{"formula": "lithium copper fluoride (Li2CuF4)", "sg": "C2/m, monoclinic", "xc": "r2SCAN", "ρ [g/cm³]": 3.51, "ΔE vs. competing phases [meV/atom]": 63, "atomisation energy per atom [eV/atom]": 4.04}
{"formula": "GaSe4Cl3", "sg": "P1, triclinic", "xc": "r2SCAN+D4", "average volume per atom [Å³ per atom]": 31}
{"formula": "AuPS4", "sg": "C2/m", "xc": "r2SCAN", "formation enthalpy [eV/atom]": -0.2}
{"formula": "BaTiB2O6", "sg": "P6_3/m, hexagonal", "xc": "r2SCAN+rVV10", "modulus of rigidity (G) [GPa]": 30, "modulus of elasticity in tension [GPa]": 83}